Simulation summary

D022 titanium trialuminide in No. 139, under 4.5 GPa by DFT-LDA -> mean atomic volume 14.6 Å³/atom
Mg3H4O5 in P-3m1, +1% uniaxial strain along [1-100] by SevenNet-l3i5+D3(BJ) (machine-learned potential) -> mean atomic volume 8.3 Å³/atom